{"formula": "ordered Mg2Si0.75Ge0.25", "sg": "Pm-3m", "xc": "DFT (r2SCAN)", "formation energy per atom [eV/atom]": -0.24}
{"formula": "TiWTa2Ge4Si4", "sg": "C222", "xc": "WC", "remark": "doubtful: it includes the strain energy of another functional's geometry", "formation energy per atom [eV/atom]": -0.33}
{"formula": "Hf2CuAl3", "sg": "Cm", "xc": "DFT-PBEsol", "formation energy per atom [eV/atom]": -0.40}
{"formula": "shcherbinaite (V2O5)", "xc": "r²SCAN+rVV10", "formation energy per atom [eV/atom]": -2.49, "experiment": "formation enthalpy -1600 kJ/mol (298 K)"}
{"formula": "Al3BN4", "sg": "P-43m", "xc": "PBEsol+D3(BJ)", "remark": "doubtful: it includes the strain energy of another functional's geometry", "formation energy per atom [eV/atom]": -1.31}
{"formula": "CuPt-ordered In0.5Ga0.5Sb", "xc": "PET-MAD-S 1.6+D3(BJ) (machine-learned potential)", "formation energy per atom [eV/atom]": -0.19}
{"formula": "MgCdZnO3", "sg": "Cm", "xc": "DFT-PBEsol", "formation energy per atom [eV/atom]": -1.69}
{"formula": "TiCuAl4", "sg": "I4/mmm", "xc": "PET-OMAD-S (machine-learned potential)", "formation energy per atom [eV/atom]": 0.00}
{"formula": "GaAlO3", "sg": "R32", "xc": "DFT-PBEsol", "formation energy per atom [eV/atom]": -2.51}
{"formula": "Pd3PtS4", "sg": "Fmmm", "xc": "DFT (LDA)", "remark": "doubtful: it includes the strain energy of another functional's geometry", "formation energy per atom [eV/atom]": -0.49}
{"formula": "GaAlNP", "sg": "R3m", "xc": "PET-MAD-S 1.6 (machine-learned potential)", "formation energy per atom [eV/atom]": -0.34}
{"formula": "ordered Hf0.5Zr0.5Se2", "sg": "C2/m", "case": "sheet, layer count 1", "xc": "PET-OMat-S+D3(BJ) (machine-learned potential)", "formation energy per atom [eV/atom]": -1.23}
{"formula": "PbSiGeC", "sg": "I212121", "xc": "DFT-PBEsol", "formation energy per atom [eV/atom]": 0.58}
{"formula": "Sn2SeSTe2", "case": "sheet", "xc": "r²SCAN+D3(BJ)", "remark": "doubtful: it includes the strain energy of another functional's geometry", "formation energy per atom [eV/atom]": -0.22}
{"formula": "CrCS", "sg": "Pmn2_1", "xc": "DFT-PBEsol", "remark": "doubtful: the cell's symmetry or starting geometry may have kept it from a lower structure", "formation energy per atom [eV/atom]": 0.20}
{"formula": "CdCuF4", "sg": "I4/mcm", "xc": "DFT (r2SCAN)", "remark": "doubtful: it includes the strain energy of another functional's geometry", "formation energy per atom [eV/atom]": -2.17}